Task: estimate the HSE06 (partly with r2SCAN force constants) + T-matrix and Boltzmann transport result for Sb on Mg's site in MgO in Fm-3m (charge -1, no free-carrier scattering) (remark: the same calculation in r2SCAN missed its lab check on dopants that give free carriers; the defect's scattering is probably a little low; may not be converged in the phonon mesh).
Answer: defect density required to reduce the lattice thermal conductivity by 10% at 300 K 4.2e+18 cm^-3 and defect density required to reduce the lattice thermal conductivity by 50% at 300 K 6.8e+19 cm^-3

Q: What does r2SCAN meta-GGA give for N on O's site next to Si on Hf's site in HfO2 in Pca21 (charge +1, at a 3-fold site of O, C1 symmetry, local vibrational mode: the 3rd highest of 3) (remark: may lie within the host's longitudinal optical band)?
A: The fraction of the mode's kinetic energy on one O atom 1.67 Å from the defect Si atom is 0.44, the KE(defect N)/KE(mode) is 0.18, the KE(defect Si)/KE(mode) is 0.11, the fraction of the mode's kinetic energy on one O atom 1.66 Å from the defect Si atom is 0.09, the fraction of the mode's kinetic energy on one O atom 1.71 Å from the defect Si atom is 0.05 and the fraction of the mode's kinetic energy on one O atom 1.55 Å from the defect N atom is 0.02.

Task: estimate the LAK on r2SCAN geometries result for an O atom (bonded to 4 Zn; 3.86 Å from the defect) at an O vacancy with one H 3.5 Å away (charge -1; as H on metal; the missing O was bonded to 1 In and 3 Zn; the metals nearest to the vacant site are In at 1.6 Å, Zn at 1.9 Å, Zn at 2.6 Å, Zn at 2.6 Å and Zn at 3.0 Å) in amorphous ternary oxide containing indium and zinc in a mole ratio of 1 to 5 (remark: such values missed their lab check; a learned potential made the glass; metals trap two of the electrons, and in HSE06 such forms are almost never as stable as charge +1; includes a lasting rearrangement of the glass).
Answer: ¹⁷O NMR quadrupolar coupling parameter C_Q 1.29 MHz

Task: estimate the r2SCAN+rVV10 result for one Zr atom on a substrate-free InSe single layer with an isolated Se vacancy in the uppermost Se plane (at the top of the penetration barrier).
Answer: atom height above the monolayer mid-plane 2.73 Å, net atomic charge of Zr from Bader analysis 1.35 e, Hirshfeld magnetic moment of Zr 0.00 Bohr magnetons, total magnetisation 0.0 Bohr magnetons, distance of closest approach between Zr and Se atoms 2.73 Å and distance of closest approach between Zr and In atoms 2.75 Å

Task: estimate the harmonic transition-state theory on optB88-vdW//rev-vdW-DF2 result for H₂* dissociation to 2 H* on Al₃Ta(110) (Al-terminated, 10.0 C/nm² precoverage) (simulation cell of 1.4 nm² in the surface plane) (remark: the same calculation in rev-vdW-DF2 missed its lab check on clean surfaces' barriers; the surface itself rearranges; counts from the reactant's rearranged layer; may include a further rebuilding of the surface; a lower path may have been missed).
Answer: log10(reaction probability per collision from the gas) at 300 °C, site blocking by the layer ignored -4.9

Task: estimate the r2SCAN meta-GGA result for a Ga atom (bonded to 4 O; 2.75 Å from the defect) at an O vacancy holding two H (charge +2; as one H on metal and a hydroxyl; the missing O was bonded to 2 Ga and 1 Zn; nearest metals Ga at 1.7 Å, Zn at 2.0 Å, Ga at 2.9 Å, Zn at 3.0 Å and Ga at 3.3 Å) in amorphous Ga-Zn oxide (Ga:Zn = 1:5) (remark: not checked against measurements; a learned potential made the glass; without the cell's charged background, about 0.2 eV higher per unit of positive charge; with the core hole its sign may differ).
Answer: Ga 1s binding energy shift in the initial-state approximation, relative to the Ga mean in the pristine film -0.15 eV and Ga 1s binding energy shift in the initial-state approximation, relative to the same atom without the defect 0.10 eV

Q: What does r2SCAN+rVV10 give for the reaction Si-H + H2 → Si-H + H2 of one molecule with one Si-H bond in silicon-rich hydrogenated amorphous silicon nitride (SiN:H) with 13% H (modelled as Si52N56H16) (at one 1.5 Å bond picked for a low transition state, with the attacked Si bonded to 1 H, 1 N and 2 Si, and the leaving H to 1 Si) (remark: barely checked against measurements; the glass is a bond-switching model; probably about 0.2 eV too low, to judge by coupled cluster on molecules; a higher saddle may lie on the way)?
A: The transition-state energy relative to the gas-phase molecule and pristine glass is 2.33 eV and the activation energy relative to the molecule's lowest-energy state next to the bond is 0.94 eV.

Q: What does HSE06 hybrid DFT give for hydrogen interstitial defect in a-In-Sn-O, In/Sn = 5/1 (E_F − E_CBM = 0, Δμ = 0 with respect to ½H₂) (remark: a learned potential made the glass; not checked against measurements)?
A: The formation energy standard deviation among defect sites, charge +1 is 0.22 eV and the site-to-site standard deviation of the defect formation energy (q = -1, hydride only for q = -1) is 0.42 eV.

Q: What does PBEsol ΔSCF on r2SCAN+rVV10 geometries give for an O atom (in O2; bonded to O; accepting an H bond from N) of reacted O3 (split into H2NO (with NH2 from the slab, with no bond to the surface) and O2 (on Si)) on (101) facet of SiO₂ in the α-cristobalite phase capped with 4.9 NH₂ per nm² (0.61 nm⁻² coverage) (remark: its lab check passed, but had no case like this; one of several forms of this termination; the surface is metastable, as it has a lower form; other products may be lower; less sure, as electrons probably drifted into a level that the hole pulls down)?
A: The O 1s binding energy (referenced to the vacuum level of the adsorbate-free surface, calibrated to one measured line) is 536.79 eV and the O 1s relative binding energy (substrate line set to zero) is 0.44 eV.

Task: estimate the HSE06 hybrid DFT result for the Fᵢ-Zn_Ga associate in wurtzite GaN in P6₃mc, hexagonal (charge -1, spin 1/2, about Cs symmetry, nucleus: Ga with 4 N at 1.89 to 1.96 Å, 1.89 Å from the atom with the most spin) (remark: the isotropic part lacks core polarization).
Answer: isotropic hyperfine parameter a(⁶⁹Ga) -103 MHz and axial hyperfine coupling constant b of ⁶⁹Ga (with A∥ = a + 2b) 2.56 MHz

Q: What does RPBE//rev-vdW-DF2 give for the reaction Al(iPr-amd)(C2H5)* → Al(iPr-amd)* + C2H5* on Al/Cu-terminated θ-CuAl2(101) (iPr-amd: N,N'-diisopropylacetamidinate)?
A: The activation energy (E_a) relative to the adsorbed reactant state is 0.43 eV.

Q: What does HSE06 ΔSCF on r2SCAN+rVV10 geometries give for a surface Al atom (bonded to 3 N, and to F of the adsorbate; 1.8 Å below the adsorbate-free surface's top heavy atom; one of 2 alike) beside intact adsorbed WF6 on AlN(0001), with three F for every four top Al atoms (coverage 1.00 per nm²) (remark: its lab check passed, but had no case like this; the slab has an unscreened polarization field; the slab's own field lowers the top's lines by roughly 0.55 eV against the substrate's; a bond of the surface opens)?
A: The Al 2p3/2 relative binding energy (substrate line set to zero) is 0.53 eV.

Task: estimate the harmonic transition-state theory on RPBE//rev-vdW-DF2 result for the surface reaction WO₂Cl₂* + Si* ⟶ WO₂Cl* + SiCl* over Si-terminated tetragonal WSi₂(112) with 14.5 nm⁻² of preadsorbed Si (simulation cell of 1.24 nm² in the surface plane) (remark: the surface itself rearranges; the search may have missed a lower arrangement of the layer; only an estimate, as no saddle converged; may be too fast, as any rise to the separated fragments isn't counted).
Answer: log10 of the forward rate coefficient in s⁻¹ per surface site at 200 °C, for unit coverages of the reactants -1.8, log10 of the forward rate coefficient in s⁻¹ per surface site at 300 °C, for unit coverages of the reactants 0.6 and log10 of the forward rate coefficient in s⁻¹ per surface site at 400 °C, for unit coverages of the reactants 2.3

Task: estimate the rev-vdW-DF2 result for the band of the Si-O stretch of OH bonded to Si (mixed with the bend of OH bonded to Si; motion of the slab's own bonds; 9 modes per cell) at the reacting site after the step O-H* + HfCl4 → O-HfCl3* + HCl on 4H-SiC(0001), with one OH on each top Si atom (1.0 nm² cell) (remark: an idealized termination; the product may have lower forms).
Answer: average length of the stretching bonds 1.660 Å

Q: What does HSE06 hybrid DFT give for the Fe_Ga-C_O associate in β-Ga₂O₃ in C2/m, monoclinic (charge +1, spin 2, on the Ga site with 6 O at a mean 2.00 Å and the O site with 3 Ga at a mean 1.87 Å, about Cs symmetry, nucleus: Fe with 5 O at 1.93 to 2.10 Å and 1 C at 2.09 Å, part of the defect and with the most spin) (remark: transition-metal guests' couplings missed their lab check; may be spin-contaminated; the orbital term is left out, and may be large)?
A: The ⁵⁷Fe hyperfine principal value of smallest magnitude is -25.1 MHz, the ⁵⁷Fe hyperfine coupling constant A_2 (principal values A_1, A_2, A_3 in order of magnitude) is -25.4 MHz, the principal ⁵⁷Fe hyperfine coupling constant of largest magnitude is -32.8 MHz and the ⁵⁷Fe Fermi contact hyperfine term due to core spin polarization is -35.0 MHz.

Q: What does transition-state theory with Eckart tunneling on PW6B95-D3(BJ)//ωB97X-D3(BJ) give for the gas-phase oxidative addition of CH₃OH to Co(CO)₃ to form CoH(CH₃O)(CO)₃ (remark: the same calculation in ωB97M-V missed its lab check on rates; may be far slower at low pressure)?
A: The log10 of the bimolecular rate constant in cm³/(molecule·s) at 100 °C (high-pressure limit) is -28.2, the log10 of the bimolecular rate constant in cm³/(molecule·s) at 200 °C (high-pressure limit) is -25.2, the log10 of the bimolecular rate constant in cm³/(molecule·s) at 300 °C (high-pressure limit) is -23.1 and the log10 of the bimolecular rate constant in cm³/(molecule·s) at 400 °C (high-pressure limit) is -21.7.